Calculated properties

Calculations on Bi substituting for Mo (11-fold site) in MoAl4 (Cm) (1 in 6) with r2SCAN+SOC yield an energy of substitution of 4.19 eV. Calculations on a (110)-oriented In3 N1 P2 surface (Cmc2_1, #36) (7.7 Å thick film) with HISS yield an EA of 3.87 eV. With r2SCAN, we obtain for Al3 Pt12 Ta1 (P4/mmm, #123) a unit-cell parameter a of 3.918 Å and a c-axis length of 15.60 Å. Calculations on post-perovskite MgGeO3 with HSE06 yield a formation energy from the elements of -2.11 eV/atom. In the lab, MgGeO3 (phase not stated) shows a formation enthalpy of -1208.3 kJ/mol (298 K). With PBEsol, we obtain for the Cd_Cr defect in Cr1 H5 Rb2 (P4/mmm, #123) (1/4 substitution) (remark: not the ground state) an energy of substitution of 0.91 eV. Calculations on Al1 Ge2 Ni2 Ta1 (I4mm, #107) with SCAN (remark: doubtful: it includes the strain energy of another functional's geometry) yield an alloy formation enthalpy from the P4/mmm parent compounds TaNi2Al3 and TaNi2Ge3 of -38.98 meV/atom. With HSE06, we obtain for Cl substituting for Se (5-fold site) in Ba2Se3 (I41md) (1 in 18) an energy of substitution of -0.87 eV. With HSE06+D3(BJ), we obtain for Hf4Se3STe4 (Cm) (remark: doubtful: it includes the strain energy of another functional's geometry) an alloy formation enthalpy from the P2/m parent compounds HfSTe and HfSeTe of 1.420 meV/atom. With HSE03, we obtain for a (110)-oriented Hf1 N4 Nb1 Zr2 surface (P4/mmm, #123) (6.7 Å thick film) a density of states within about 0.2 eV of the Fermi energy of 0.333 states/eV per atom. Calculations on the Cu_Pd defect (next to 8 Pd and 4 W) in Pd7 W1 (I4/mmm, #139) (dopant: Cu, 14.3%) with r2SCAN+SOC yield a density of states within about 0.4 eV of the Fermi energy of 0.836 states/eV per atom. With r2SCAN, we obtain for the Sb_Si defect (site 3 of 3) in Nb5 Si3 (Fmmm, #69) (1/12 substitution) an energy of substitution of 2.67 eV. With PBEsol+SOC, we obtain for Al4 Fe5 Si1 (P4/mmm, #123) a density of states within about 0.2 eV of the Fermi energy of 1.010 states/eV per atom, a largest on-site spin moment of 0.756 μB and a largest orbital moment magnitude on any atom of 0.041 μB. Calculations on Y3Si2 (P4/mbm) with mBEEF yield a density of states within about 0.4 eV of the Fermi energy of 0.732 states/eV per atom. Calculations on a (100)-oriented slab of Cu1 Fe1 Pd2 (film thickness ca. 8 Å, Miller indices {110} in the underlying tetragonal lattice, Ni substitution at the outermost Cu positions) with HISS yield a WF of 4.56 eV. Calculations on Fr1 Te2 V1 (C2/c, #15) with HSE06 yield a unit-cell parameter a of 8.582 Å, a b-axis lattice constant of 13.89 Å, a c-axis length of 6.347 Å and a lattice parameter β (conventional cell) of 111.6 °. With mBEEF, we obtain for a neutral La vacancy (next to 8 La and 4 Sn) in La6SnGe (P4/mmm) (32-atom cell, from the pure elements) (remark: doubtful: it includes the strain energy of another functional's geometry) a defect formation enthalpy ΔHf of 1.33 eV. With r2SCAN, we obtain for Cu1 Fe2 Rh3 (P-3m1, #164) a density of states within about 0.4 eV of the Fermi energy of 0.661 states/eV per atom, a spin polarisation in the vicinity of the Fermi level of -20.72 %, a GH of 86.37 GPa, a Hill-averaged Young's modulus of 228.5 GPa, a c11 of 359.6 GPa and a c12 of 156.2 GPa. Calculations on the neutral v_Sc defect in Al4 Sc1 Ta1 (F-43m, #216) (24-atom supercell) with HSE06 yield a density of states within about 0.4 eV of the Fermi energy of 0.327 states/eV per atom. With HSE06, we obtain for Na2 Sb1 Sc1 Te4 (P2/m, #10) a theoretical widest band gap in the vicinity of the Fermi level of 1.428 eV and a theoretical occupied-unoccupied gap of 1.428 eV. Calculations on the (311) surface of CaTl3 (Pm-3m) (5.7 Å film) with PBEsol (remark: doubtful) yield a density of states within about 0.2 eV of the Fermi energy of 0.477 states/eV per atom. Calculations on a (0001)-oriented Ac1 At3 surface (P6_3/m, #176) (9.8 Å thick film) with sX-LDA yield an EA of 3.15 eV. Calculations on the Al_Si defect in Ag2 Ge1 Si1 Sr1 (I4mm, #107) (1/5 substitution) with PBEsol yield a density of states within about 0.4 eV of the Fermi energy of 0.341 states/eV per atom. With rVV10, we obtain for ordered Ga0.75Al0.25Se (P3m1, #156) a GH of 17.42 GPa, a Hill-averaged Young's modulus of 44.09 GPa, a c11 of 87.21 GPa and a c12 of 24.32 GPa. Calculations on Mg1 Ni5 Te6 (P-31m, #162) with r2SCAN yield a formation energy from the elements of -0.18 eV/atom.